Q: What does rev-vdW-DF2 give for the reaction Al(acac)(CH3)* → Al(CH3)* + acac* on Rh(111) (acac: acetylacetonate) (remark: this method missed its lab check)?
A: The ETS − EIS, with the adsorbed reactant as initial state is 1.27 eV.

Q: What does optB88-vdW//rev-vdW-DF2 give for the reaction H2O* → OH* + H* on Ru(0001) precovered with 7.9 O per nm² (1.02 nm² cell) (remark: the same calculation in rev-vdW-DF2 missed its lab check on clean surfaces' barriers)?
A: The ETS − EIS, with the adsorbed reactant as initial state is 1.16 eV, the Ea of the reverse step, with the products adsorbed apart as the reference is 0.55 eV, the ETS relative to the gas-phase reactant is 0.39 eV and the coverage-induced shift of the transition-state energy from its clean-surface value, both relative to the gas phase is 0.16 eV.

Task: estimate the optB88-vdW//rev-vdW-DF2 result for the reaction Mo((CH3)3CN)2(N(CH3)2)2* → Mo((CH3)3CN)2(N(CH3)2)* + N(CH3)2* on Mo(110) precovered with 9.1 NH per nm² (1.75 nm² cell) (remark: the same calculation in rev-vdW-DF2 missed its lab check on clean surfaces' barriers; it may split as it lands; the layer rearranges into a higher form than its reference, and a lower one may exist).
Answer: ETS − EIS, with the adsorbed reactant as initial state 1.01 eV

Task: estimate the r2SCAN+rVV10//rev-vdW-DF2 result for the reaction Ti(CH3CH(CH3)O)* → Ti(CH3C(CH3)O)* + H* on Si-terminated C54-TiSi2(111) (remark: the same calculation in rev-vdW-DF2 missed its lab check; the barrier may be too low, as DFT didn't follow the whole path; the saddle is mainly another motion than the bond's breaking).
Answer: ETS − EIS, with the adsorbed reactant as initial state 1.17 eV

Task: estimate the optB88-vdW//rev-vdW-DF2 result for the splitting of adsorbed Ta(NH3)F2 into adsorbed Ta(NH3)F and one fluorine adatom on the nitrogen-terminated (10-11) plane of epsilon-phase TaN (remark: the same calculation in rev-vdW-DF2 missed its lab check).
Answer: ETS − EIS, with the adsorbed reactant as initial state 0.90 eV

Q: What does optB88-vdW//rev-vdW-DF2 give for the surface reaction CH2CCCHCHC_ads → CHCCCHCHC_ads + H_ads on IrAl(110), Al/Ir termination (remark: the same calculation in rev-vdW-DF2 missed its lab check)?
A: The ETS − EIS, with the adsorbed reactant as initial state is 1.32 eV.

Task: estimate the r2SCAN+rVV10//rev-vdW-DF2 result for SiBrI* dissociation to SiI* + Br* over the hexagonal MoSi2(10-11) surface with Si termination (remark: the same calculation in rev-vdW-DF2 missed its lab check; the surface itself rearranges).
Answer: ETS − EIS, with the adsorbed reactant as initial state 0.26 eV

Task: estimate the RPBE//rev-vdW-DF2 result for the reaction CH3CH2CH* → CH3CH2C* + H* on Ni/Si-terminated NiSi(111).
Answer: ETS − EIS, with the adsorbed reactant as initial state 1.14 eV

Task: estimate the optB88-vdW//rev-vdW-DF2 result for the bond scission of adsorbed CH3C that gives CH2C* and H* on copper (111) (remark: the same calculation in rev-vdW-DF2 missed its lab check).
Answer: ETS − EIS, with the adsorbed reactant as initial state 1.23 eV

Task: estimate the optB88-vdW//rev-vdW-DF2 result for CO2(ads) → CO(ads) + O(ads) on Al-terminated Al3Ti(110) (remark: the same calculation in rev-vdW-DF2 missed its lab check).
Answer: ETS − EIS, with the adsorbed reactant as initial state 0.06 eV and ETS relative to the gas-phase reactant -0.83 eV

Q: What does rev-vdW-DF2 give for H loss from cyclo[CCHCHCHCH]* to the surface, giving cyclo[CCCHCHCH]* + H*, on Al/Ni-terminated NiAl(110) (remark: this method missed its lab check)?
A: The ETS − EIS, with the adsorbed reactant as initial state is 0.70 eV.

Task: estimate the RPBE//rev-vdW-DF2 result for MoF* → Mo* + F* on Si-terminated Mo5Si3(110).
Answer: ETS − EIS, with the adsorbed reactant as initial state 1.64 eV